Simulation summary

With PBEsol ΔSCF on r2SCAN+rVV10 geometries, we obtain for a C atom (in C2H4O2; bonded to 3 H and C) of reacted acetic acid (turned into C3H7O2 (with CH3 from the slab, on Si)) on SiO2(101) (α-cristobalite, OSiMe3: 2.4 nm⁻², OH: 2.4 nm⁻²) (coverage 0.61 per nm²) (remark: not checked against measurements; one of several forms of this termination; other products may be lower) a BE(C 1s) − BE(C 1s, C bonded to 3 H and C in AcOH gas) of -1.74 eV. Calculations on a C atom (in C9H9O3Ru; bonded to 3 C and Ru, and to Ru of the surface) of the adsorbed product of the step Ru(dmbd)(CO)3 → C9H9O3Ru* + H* (Ru(dmbd)(CO)3 dissociates at a C-H bond of one of the diene's methyls; dmbd = 2,3-dimethylbutadiene) on adsorbate-free Ru (0001) facet (coverage 0.99 per nm²) with PBEsol ΔSCF on r2SCAN+rVV10 geometries (remark: not checked against measurements; the product may have lower forms) yield a core-level C 1s binding-energy shift (relative to C bonded to 3 C and Ru in gaseous Ru(dmbd)(CO)3, after adding the adsorbate-free surface's work function) of -0.84 eV.